Calculated properties

With DFT-HSE06, we obtain for Rh2SrBa3O8 (space group P-3m1) a largest spin moment on one atom of 0.593 μB.
Calculations on IrRbS2 (space group P-3m1) with DFT (LDA) yield a mean electron mass of 0.41 electron masses.